RPBE gives interstitial oxygen at an asymmetric 70° grain boundary in hexagonal close-packed ruthenium, boundary planes (10 -6 -4 1)/(8 -6 -2 -9) (MLIP stability rank 41/137 (rank 1 most stable), solute coverage 0.99 atoms/nm²) (remark: not checked against measurements; it moved off that site as it relaxed) a segregation energy from its most stable site in bulk Ru (negative if bound) of -1.60 eV.